Computed values

multilayer Ti3C2 MXene by r²SCAN => volume per atom 12.3 Å³/atom
titania (TiO2) (P3_121) by GGA-PBE (remark: doubtful) => lowest optical-branch frequency at the BZ center (negative for an imaginary mode) 31.88 1/cm
ZnPtAs2 (R3m) by PW91 => volume per atom 23.0 Å³/atom
PbSi (Fm-3m) by r²SCAN (remark: doubtful: it includes the strain energy of another functional's geometry) => ΔE relative to I-4m2 -32.29 meV/atom
TiVNbN3 (P3m1) by r²SCAN => density of states N(E) averaged over approximately EF ± 0.2 eV 0.554 states/eV per atom
NbW2O8 (Cmmm) by GGA-PBE => volume per atom 11.9 Å³/atom
YAl3N4 (Pm-3m) by GGA-PBE => volume per atom 10.6 Å³/atom
Sn3Ge2 (R-3m) by GFN1-xTB (tight binding) => volume per atom 18.8 Å³/atom
MoSTe (R3m), (0001) biaxial strain, ε∥ = +2.4%, ε⊥ = 0 by vdW-DF-cx (remark: without LO-TO splitting) => highest optical phonon frequency at Γ 396 1/cm
MgCd2ZnS4 (Pmmm), at 3 gigapascals by r²SCAN => volume per atom 18.2 Å³/atom
Pb3SnRu2O9 (P4/mmm) by MACE-MPA-0 (machine-learned potential) => lowest optical-branch frequency at the BZ center (negative for an imaginary mode) -81.85 1/cm
Ba4PbZr5O15 (P4/mmm) by mBJ (remark: doubtful) => directionally averaged hole effective mass (harmonic mean) 2.076 mₑ